DFT results

a freestanding (110)-oriented rutile TiO2 (P42/mnm) film 6 cation layers thick (2×1 cell, bare, 1 Zn and 1 V_O per 38 Å² cell with Zn substituted for Ti, dopants in the outermost cation layer) was studied in r2SCAN on r2SCAN+rVV10 geometries (remark: not checked against measurements), where its solution energy (taking up wurtzite ZnO and giving off rutile TiO2) equals 1.282 eV per Zn and its change in the vacuum level difference across the slab relative to the undoped slab (surface closer to the dopants minus surface farther away) equals -0.37 eV.
an unsupported 6-cation-layer Hf0.5Zr0.5O2 (101) slab cleaved from the tetragonal P42/nmc phase (Miller indices for a 3.6 × 3.6 × 5.2 Å cell, alternating Hf and Zr planes, unpassivated, 1 Zn_Hf + 1 V_O per 45 Å² cell, dopants in the subsurface cation layer) was studied in r2SCAN on r2SCAN+rVV10 geometries (remark: not checked against measurements; the doped film is only metastable), where its Zn incorporation energy (source: wurtzite ZnO, sink: monoclinic HfO2) equals 0.388 eV per Zn and its change in the vacuum level difference across the slab relative to the undoped slab (surface closer to the dopants minus surface farther away) equals -0.90 eV.